Simulation summary

Q: What does r2SCAN+rVV10 give for the etch step (*C)3Si• + FNO(g) → (*C)3SiF + NO(g) (the dangling bond taking F from FNO) on (0001)-oriented 4H-SiC in which every outermost silicon atom carries one hydrogen atom (simulation box with 0.98 nm² in-plane area) (remark: on the hexagonally stacked one of this polytype's two terraces)?
A: The length of the newly formed Si–F bond in the product is 1.61 Å.

Task: estimate the r2SCAN+rVV10 result for the etch step (*N)2(*NH)SiF + HF(g) + NH3(g) → (*N)(*NH)SiF2 + *NH + NH3(g) (HF breaking the Si-N back bond (to *N), with NH3 as the proton's relay) on amorphous Si₃N₄ surface with 4.3 F/nm² and 4.3 NH/nm² (cleavage of the 1.84 Å bond of the Si initially coordinated by F at 1.59 Å and N at 1.69, 1.80 and 1.84 Å, cell area 1.16 nm²) (remark: its edge-sharing tetrahedra may be unusually reactive; one patch of a glass that a learned potential made; one site of one small amorphous model; the surface is metastable, as it has a lower form).
Answer: length of the newly formed Si–F bond in the product 1.59 Å and length of the newly formed N–H bond in the product 1.01 Å